Calculations on Yb2HgO4 [C2/m] with r²SCAN yield a nearest neighbours (Hg–O) of 1.99 Å and a nearest neighbours (Yb–O) of 2.18 Å. With r²SCAN, we obtain for Ni4Y2SbAs3 [P-4m2] a states at the Fermi level per eV per atom of its element (Y 4d) of 0.45, a states at the Fermi level per eV per atom of its element (Ni 3d) of 0.59, a states at the Fermi level per eV per atom of its element (Sb 5s) of 0.042, a states at the Fermi level per eV per atom of its element (Sb 5p) of 0.25, a states at the Fermi level per eV per atom of its element (As 4s) of 0.047 and a states at the Fermi level per eV per atom of its element (As 4p) of 0.32. With r²SCAN, we obtain for SrBeGe2O6 [C2/c] an electron mass (at 8° from c) of 0.38 m_e, an electron mass (along b) of 0.53 m_e and an electron mass (at 8° from the normal to the bc plane) of 0.55 m_e. With r2SCAN+rVV10, we obtain for C16H22CdN4O8 [P-1] an electrons per atom (filled shells, N 2p) of 3.4, a band centre from the valence band top (filled shells, N 2p) of -4.10 eV, an electrons per atom (filled shells, H 1s) of 0.6, a band centre from the valence band top (filled shells, H 1s) of -5.94 eV, an electrons per atom (filled shells, Cd 4d) of 10 and a band centre from the valence band top (filled shells, Cd 4d) of -6.02 eV.